Task: estimate the r2SCAN result for spinel CuCrTiS4 in Imma (+1% biaxial strain in the (100) plane).
Answer: first-shell Cu bond distance (max.) 2.274 angstrom

Task: estimate the PBE result for hexagonal NbMnPb in P-62m.
Answer: net magnetization 0.99 μB/atom

Task: estimate the PBE result for a sheet of InSbSe3 (remark: doubtful).
Answer: VBM depth below vacuum 5.61 eV

Task: estimate the PBE result for orthorhombic Cd2HgTe3 in C222.
Answer: energy relative to the I-4m2 ordering 0.400 meV atom⁻¹

Task: estimate the PET-MAD-S 1.6 (machine-learned potential) result for InAl7P8 in R3m (remark: without LO-TO splitting).
Answer: maximum zone-center phonon frequency (no LO-TO splitting) 478 cm-1

Q: What does PBEsol give for hexagonal BaY2Zr in P-6m2?
A: The atomic volume is 31.9 Å3/atom.

Task: estimate the PET-OMat-S+D3(BJ) (machine-learned potential) result for Cd4S3Se in R3m (+2% biaxial strain in the (0001) plane).
Answer: strain-induced change in total energy 5.819 meV atom⁻¹ and average in-plane stress (tensile positive) 1.756 GPa

Q: What does r2SCAN give for tetragonal ordered PbTi0.5Zr0.5O3 in P4/mmm (remark: doubtful)?
A: The electron band mass is 0.80 m_0.